Calculated properties

- CaGa2SiN4 (I-42m), at 12 GPa: r2SCAN+D3(BJ) lowest optical phonon at the zone centre (negative if imaginary) 207.2 cm⁻¹, mean electronic relative permittivity 5.385, long-wavelength refractive index (mean over directions) 2.321, birefringence (extraordinary less ordinary index) -0.092